{"compound": "O-site F dopant in low-density a-InGaZnO4 (5.53 g/cc)", "system": "charge -1, as a fluoride ion, with two electrons trapped near it, with F bonded to Ga at 1.98 Å, Zn at 2.07 Å, Zn at 2.43 Å", "method": "r²SCAN", "remark": "a learned potential made the glass; in a larger cell the conduction band may take its electrons", "maximum harmonic wavenumber ν̃_max of the defect atoms, host held fixed [cm⁻¹]": 325, "AIM charge q(F) of that atom [e]": -0.80}
{"compound": "monoclinic HfO2", "space_group": "P21/c", "system": "Br on O's site, on the O site with 3 Hf neighbours at a mean 2.08 Å, net spin 0 μB at charge +3 and 1 μB at charge +2", "method": "DD-r2SCAN", "remark": "it has rearranged away from the named sites; a lower electronic state was found; one charge is never the lowest (negative U); the host also self-traps holes; such values missed their lab check", "Franck-Condon photoionization energy for hole release from charge +3 [eV]": 4.54}
{"compound": "α-cristobalite SiO2(101) surface with a single-silanol density of 4.9 nm⁻²", "system": "reaction O-WF5* + BEt3 → O-WEtF4* + BEt2F (ligand swap with a co-reactant; following O-H* + WF6 → O-WF5* + HF; the grafted W is bonded to one O of the surface), 1.63 nm² cell", "method": "ωB97M-V//r2SCAN+rVV10", "remark": "not checked against measurements", "activation barrier relative to the adsorbed state [eV]": 1.34, "TS energy vs. separated reactants [eV]": 0.72, "energy barrier of the reverse surface reaction, from adsorbed products [eV]": 1.19, "overall reaction barrier, maximum energy rise from any state to a subsequent state, including product desorption [eV]": 1.34}
{"compound": "free-standing ZrO2 slab (parent phase: tetragonal P42/nmc, orientation: (001), cation layers: 6)", "system": "indexed on a 3.6 × 3.6 × 5.2 Å cell, with 2 NH3 taken up on each face per 26 Å² cell", "method": "LDA on r2SCAN+rVV10 geometries", "remark": "not checked against measurements", "polymorph energy of the bulk from which the slab was cut, measured from the monoclinic (P21/c) bulk [meV per cation]": 54.7}